First-principles data

Q: What does transition-state theory on r2SCAN+rVV10 give for one Kr atom on free-standing monolayer h-BN with a four-atom hole (one N and its three neighbours) whose 6 rim atoms are replaced by O (remark: not checked against measurements; rough, by a factor of ten or more; no tunnelling)?
A: The base-10 logarithm of the membrane-crossing rate per opening in s⁻¹ from the gas phase at 1 bar and 25 °C is -28.6, the log10 of the pre-exponential factor in s⁻¹ for permeation per pore from the gas at 1 bar and 25 °C is 5.4, the base-10 logarithm of the membrane-crossing rate per opening in s⁻¹ from the gas phase at 1 bar and 400 °C is -9.5 and the log10 of the pre-exponential factor in s⁻¹ for permeation per pore from the gas at 1 bar and 400 °C is 5.6.

Q: What does transition-state theory on rev-vdW-DF2 on r2SCAN+rVV10 geometries give for a single Xe atom on freestanding graphene with a pore formed by removing one C₆ ring and replacing the 6 edge atoms with N (remark: not checked against measurements; rough, by a factor of ten or more; no tunnelling)?
A: The base-10 logarithm of the membrane-crossing rate per opening in s⁻¹ from the gas phase at 1 bar and 25 °C is -29.1 and the base-10 logarithm of the membrane-crossing rate per opening in s⁻¹ from the gas phase at 1 bar and 400 °C is -9.7.

Task: estimate the transition-state theory on r2SCAN+rVV10 result for one Xe atom on free-standing monolayer h-BN with a six-atom hole (one ring) whose 6 rim atoms each carry one H (remark: not checked against measurements; rough, by a factor of ten or more; no tunnelling).
Answer: base-10 logarithm of the membrane-crossing rate per opening in s⁻¹ from the gas phase at 1 bar and 25 °C -43.1, log10 of the pre-exponential factor in s⁻¹ for permeation per pore from the gas at 1 bar and 25 °C 5.5, base-10 logarithm of the membrane-crossing rate per opening in s⁻¹ from the gas phase at 1 bar and 400 °C -15.8 and log10 of the pre-exponential factor in s⁻¹ for permeation per pore from the gas at 1 bar and 400 °C 5.6

Q: What does transition-state theory on r2SCAN+rVV10 give for H/1H-WS2 (one H atom, free-standing monolayer, one top-side V_S) (remark: not checked against measurements; rough, by a factor of ten or more; no tunnelling)?
A: The log10 of the rate of crossing the barrier through the sheet in s⁻¹ (from where it lands from above, 25 °C) is -27.0, the log10 of the prefactor for crossing the barrier through the sheet in s⁻¹ (from where it lands from above, 25 °C) is 12.5, the log10 of the rate of crossing the barrier through the sheet in s⁻¹ (from where it lands from above, 400 °C) is -4.8 and the log10 of the prefactor for crossing the barrier through the sheet in s⁻¹ (from where it lands from above, 400 °C) is 12.7.

Task: estimate the transition-state theory on r2SCAN+rVV10 result for one He atom on free-standing pristine monolayer 1T-PtSe2 (remark: not checked against measurements; bonds of the sheet break open; rough, by a factor of ten or more; no tunnelling).
Answer: base-10 logarithm of the membrane-crossing rate per opening in s⁻¹ from the gas phase at 1 bar and 25 °C -65.2, log10 of the pre-exponential factor in s⁻¹ for permeation per pore from the gas at 1 bar and 25 °C 5.8, base-10 logarithm of the membrane-crossing rate per opening in s⁻¹ from the gas phase at 1 bar and 400 °C -25.2 and log10 of the pre-exponential factor in s⁻¹ for permeation per pore from the gas at 1 bar and 400 °C 6.3

Q: What does transition-state theory on r2SCAN+rVV10 give for one NH3 molecule on free-standing graphene with a six-atom hole (one ring) whose 6 rim atoms are replaced by N (remark: not checked against measurements; rough, by a factor of ten or more; no tunnelling)?
A: The base-10 logarithm of the membrane-crossing rate per opening in s⁻¹ from the gas phase at 1 bar and 25 °C is 3.4, the log10 of the pre-exponential factor in s⁻¹ for permeation per pore from the gas at 1 bar and 25 °C is 3.5, the base-10 logarithm of the membrane-crossing rate per opening in s⁻¹ from the gas phase at 1 bar and 400 °C is 4.2 and the log10 of the pre-exponential factor in s⁻¹ for permeation per pore from the gas at 1 bar and 400 °C is 4.3.

Q: What does transition-state theory on rev-vdW-DF2 on r2SCAN+rVV10 geometries give for one O2 molecule on free-standing monolayer h-BN with a four-atom hole (one N and its three neighbours) whose 6 rim atoms are replaced by O (remark: not checked against measurements; rough, by a factor of ten or more; no tunnelling)?
A: The base-10 logarithm of the membrane-crossing rate per opening in s⁻¹ from the gas phase at 1 bar and 25 °C is -5.4 and the base-10 logarithm of the membrane-crossing rate per opening in s⁻¹ from the gas phase at 1 bar and 400 °C is 0.3.

Task: estimate the transition-state theory on r2SCAN+rVV10 result for one Ar atom on free-standing graphene with a 21.8° tilt boundary of pentagons and heptagons (remark: not checked against measurements; bonds of the sheet break open; rough, by a factor of ten or more; no tunnelling).
Answer: base-10 logarithm of the membrane-crossing rate per opening in s⁻¹ from the gas phase at 1 bar and 25 °C -253.1, log10 of the pre-exponential factor in s⁻¹ for permeation per pore from the gas at 1 bar and 25 °C 5.0, base-10 logarithm of the membrane-crossing rate per opening in s⁻¹ from the gas phase at 1 bar and 400 °C -109.0 and log10 of the pre-exponential factor in s⁻¹ for permeation per pore from the gas at 1 bar and 400 °C 5.3

Task: estimate the transition-state theory on rev-vdW-DF2 on r2SCAN+rVV10 geometries result for one F atom on free-standing pristine monolayer 1H-WS2 (remark: not checked against measurements; the atom probably desorbs more easily than it passes; rough, by a factor of ten or more; no tunnelling).
Answer: log10 k (k in s⁻¹) for crossing the sheet's penetration barrier at 25 °C, starting from the landing site -46.6 and log10 k (k in s⁻¹) for crossing the sheet's penetration barrier at 400 °C, starting from the landing site -14.3

Task: estimate the transition-state theory on HSE06-D3(BJ) on r2SCAN+rVV10 geometries result for one Ne atom on free-standing graphene with a divacancy whose 4 rim atoms are replaced by O (remark: not checked against measurements; rough, by a factor of ten or more; no tunnelling).
Answer: base-10 logarithm of the membrane-crossing rate per opening in s⁻¹ from the gas phase at 1 bar and 25 °C -41.0 and base-10 logarithm of the membrane-crossing rate per opening in s⁻¹ from the gas phase at 1 bar and 400 °C -14.9

Q: What does transition-state theory on rev-vdW-DF2 on r2SCAN+rVV10 geometries give for one Kr atom on free-standing graphene with a six-atom hole (one ring) (remark: not checked against measurements; rough, by a factor of ten or more; no tunnelling)?
A: The base-10 logarithm of the membrane-crossing rate per opening in s⁻¹ from the gas phase at 1 bar and 25 °C is -2.1 and the base-10 logarithm of the membrane-crossing rate per opening in s⁻¹ from the gas phase at 1 bar and 400 °C is 2.5.

Q: What does transition-state theory on HSE06-D3(BJ) on r2SCAN+rVV10 geometries give for one O atom on free-standing pristine graphene (remark: not checked against measurements; bonds of the sheet break open; the atom probably desorbs more easily than it passes; rough, by a factor of ten or more; no tunnelling)?
A: The log10 k (k in s⁻¹) for crossing the sheet's penetration barrier at 25 °C, starting from the landing site is -76.4 and the log10 k (k in s⁻¹) for crossing the sheet's penetration barrier at 400 °C, starting from the landing site is -26.6.

Q: What does transition-state theory on rev-vdW-DF2 on r2SCAN+rVV10 geometries give for a single H2S molecule on a pristine freestanding hexagonal SiO2 bilayer (remark: not checked against measurements; rough, by a factor of ten or more; no tunnelling)?
A: The base-10 logarithm of the membrane-crossing rate per opening in s⁻¹ from the gas phase at 1 bar and 25 °C is -31.4 and the base-10 logarithm of the membrane-crossing rate per opening in s⁻¹ from the gas phase at 1 bar and 400 °C is -11.6.

Task: estimate the transition-state theory on HSE06-D3(BJ) on r2SCAN+rVV10 geometries result for one He atom on free-standing graphene with a divacancy whose 4 rim atoms are replaced by O (remark: not checked against measurements; rough, by a factor of ten or more; no tunnelling).
Answer: base-10 logarithm of the membrane-crossing rate per opening in s⁻¹ from the gas phase at 1 bar and 25 °C -15.5 and base-10 logarithm of the membrane-crossing rate per opening in s⁻¹ from the gas phase at 1 bar and 400 °C -3.2

Task: estimate the transition-state theory on HSE06-D3(BJ) on r2SCAN+rVV10 geometries result for one He atom on free-standing monolayer 1H-MoS2 with two S vacancies, one in each face and as close as they can be (remark: not checked against measurements; bonds of the sheet break open; rough, by a factor of ten or more; no tunnelling).
Answer: base-10 logarithm of the membrane-crossing rate per opening in s⁻¹ from the gas phase at 1 bar and 25 °C -61.3 and base-10 logarithm of the membrane-crossing rate per opening in s⁻¹ from the gas phase at 1 bar and 400 °C -23.4

Q: What does transition-state theory on HSE06-D3(BJ) on r2SCAN+rVV10 geometries give for a pristine free-standing hexagonal SiO2 bilayer with one Ne atom on it (remark: not checked against measurements; rough, by a factor of ten or more; no tunnelling)?
A: The base-10 logarithm of the membrane-crossing rate per opening in s⁻¹ from the gas phase at 1 bar and 25 °C is 1.6 and the base-10 logarithm of the membrane-crossing rate per opening in s⁻¹ from the gas phase at 1 bar and 400 °C is 4.4.